Computed values

Hf2ZrPtS8 in C2/m
functional: hybrid DFT (HSE06)
theoretical smallest direct gap: 1.600 eV
hole mass (harmonic mean over directions): 0.634 m_e

monoclinic SrSF$_{6}$ in C2, #5, at the lattice parameters of BaSF$_{6}$
functional: DFT-PBEsol
theoretical smallest direct gap: 4.470 eV